DFT-r2SCAN run on trigonal BaMgPd2Zn2 (space group P-3m1, No. 164), biaxially strained by +0.5% in the (11-20) plane finished: lowest optical phonon at the zone centre (negative if imaginary) = 58.63 cm⁻¹
DFT-r2SCAN run on monoclinic In3GaSeS3 (space group Pm, No. 6), biaxially strained by -3% in the (001) plane finished: lowest optical phonon at the zone centre (negative if imaginary) = 45.08 cm⁻¹
DFT (LDA) run on Sn2Se (space group Cmcm), at 2 GPa finished: lowest optical phonon at the zone centre (negative if imaginary) = -33.72 cm⁻¹
PET-OMat-S (machine-learned potential) run on rhombohedral Th3As4 (space group R-3m, No. 166) finished: lowest optical phonon at the zone centre (negative if imaginary) = 53.69 cm⁻¹
HISS run on hexagonal TiCoSi (space group P-62m, No. 189) finished: lowest optical phonon at the zone centre (negative if imaginary) = 81.82 cm⁻¹
DFT-PBEsol run on ZrHgSe2 (space group R-3m) finished: lowest optical phonon at the zone centre (negative if imaginary) = 25.42 cm⁻¹
DFT-PBEsol run on VPd7 (space group I4/mmm), +2% uniaxial strain along [110] finished: lowest optical phonon at the zone centre (negative if imaginary) = 98.10 cm⁻¹
DFT-PBEsol run on GaB2N2P (space group I-4m2) finished: lowest optical phonon at the zone centre (negative if imaginary) = 220.1 cm⁻¹
DFT-HSE06 run on tetragonal LuAsO4 (space group P4/nbm, No. 125) finished: lowest optical phonon at the zone centre (negative if imaginary) = 107.8 cm⁻¹
DFT-r2SCAN run on MnPbAl2 (space group I4/mmm), on the lattice of MnGaAl2 finished: lowest optical phonon at the zone centre (negative if imaginary) = 128.5 cm⁻¹
DFT-r2SCAN run on rhombohedral InGa2BAs4 (space group R3m, No. 160) finished: lowest optical phonon at the zone centre (negative if imaginary) = 42.99 cm⁻¹
DFT-PBEsol run on monoclinic SrAl4O7 (space group C2/c, No. 15), ε_[010] = -1%, uniaxial finished: lowest optical phonon at the zone centre (negative if imaginary) = 95.56 cm⁻¹, mean electronic relative permittivity = 2.844, long-wavelength refractive index (mean over directions) = 1.686; vs measured: unstrained SrAl4O7 (C2/c): refractive index = 1.614 (at 589 nm, least principal value)
PET-OMAD-S+D3(BJ) (machine-learned potential) run on monoclinic BaSr2CaTe4 (space group P2/m, No. 10) finished: lowest optical phonon at the zone centre (negative if imaginary) = 45.18 cm⁻¹
PET-OMAD-S+D3(BJ) (machine-learned potential) run on rhombohedral ZnSb2Te (space group R3m, No. 160) finished: lowest optical phonon at the zone centre (negative if imaginary) = 48.06 cm⁻¹
SevenNet-0+D3(BJ) (machine-learned potential) run on orthorhombic ThSeF2 (space group Pmmn, No. 59) finished: lowest optical phonon at the zone centre (negative if imaginary) = 61.29 cm⁻¹
DFT-PBEsol run on LuAu4 (space group I4/mmm) finished: lowest optical phonon at the zone centre (negative if imaginary) = -39.94 cm⁻¹
rigid-ion Morse (force field) run on monoclinic Zn5NiO6 (space group C2/m, No. 12), sheared by +4.5% between the [100] and [010] axes finished: lowest optical phonon at the zone centre (negative if imaginary) = 146.4 cm⁻¹
DFT-PBEsol run on rhombohedral Ac2SH4 (space group R-3m, No. 166) finished: lowest optical phonon at the zone centre (negative if imaginary) = 65.18 cm⁻¹, mean electronic relative permittivity = 6.442, long-wavelength refractive index (mean over directions) = 2.538, birefringence (extraordinary less ordinary index) = -0.059
HSEsol run on tetragonal CaCuNiGa2 (space group I-4m2, No. 119) finished: lowest optical phonon at the zone centre (negative if imaginary) = 41.47 cm⁻¹
DFT-PBEsol run on tetragonal Ag4O3 (space group I4_1/amd, No. 141) finished: lowest optical phonon at the zone centre (negative if imaginary) = 32.29 cm⁻¹
MACE-MPA-0 (machine-learned potential) run on TaIrPdNi (space group I-4m2) finished: lowest optical phonon at the zone centre (negative if imaginary) = 105.0 cm⁻¹
PET-OMat-S (machine-learned potential) run on Y2CoPtC (space group P4/mmm) finished: lowest optical phonon at the zone centre (negative if imaginary) = 35.36 cm⁻¹
PET-MAD-S 1.6+D3(BJ) (machine-learned potential) run on InGaTe3 (space group Cmc21), +1.5% uniaxial strain along [100] finished: lowest optical phonon at the zone centre (negative if imaginary) = 25.21 cm⁻¹
DFT-r2SCAN run on Ag2CdGeS2Se2 (space group Fmm2) finished: lowest optical phonon at the zone centre (negative if imaginary) = 28.01 cm⁻¹
DFT-PBEsol run on TiGaB (space group P-6m2), +1% biaxial strain in the (0001) plane, other dimensions held finished: lowest optical phonon at the zone centre (negative if imaginary) = 127.2 cm⁻¹
MACE-MPA-0 (machine-learned potential) run on MoB2 (space group I41/amd) finished: lowest optical phonon at the zone centre (negative if imaginary) = 88.65 cm⁻¹
PET-OMat-S (machine-learned potential) run on orthorhombic In4GaP3Bi2 (space group Imm2, No. 44) finished: lowest optical phonon at the zone centre (negative if imaginary) = 11.71 cm⁻¹
DFT-r2SCAN run on rhombohedral Cs3K2AgSb2 (space group R-3m, No. 166) finished: lowest optical phonon at the zone centre (negative if imaginary) = 34.62 cm⁻¹
DFT-HSE06 run on orthorhombic ZrNiSi (space group Imma, No. 74) finished: lowest optical phonon at the zone centre (negative if imaginary) = 108.4 cm⁻¹
DFT-r2SCAN run on orthorhombic ScInN2 (space group Pmmn, No. 59), under an applied pressure of 2 GPa finished: lowest optical phonon at the zone centre (negative if imaginary) = 119.5 cm⁻¹, mean lattice thermal conductivity at 300 K = 14.36 W/(m K), mean lattice thermal conductivity at 300 K with a single isotope of each element = 14.37 W/(m K)
DFT-PBEsol run on monoclinic BaSn2S3 (space group C2/c, No. 15) finished: lowest optical phonon at the zone centre (negative if imaginary) = 33.03 cm⁻¹, mean electronic relative permittivity = 7.527, mean lattice thermal conductivity at 300 K = 1.067 W/(m K), mean lattice thermal conductivity at 300 K with a single isotope of each element = 1.072 W/(m K), long-wavelength refractive index (mean over directions) = 2.743
DFT-PBEsol run on tetragonal In8NP7 (space group P-4m2, No. 115) finished: lowest optical phonon at the zone centre (negative if imaginary) = 58.44 cm⁻¹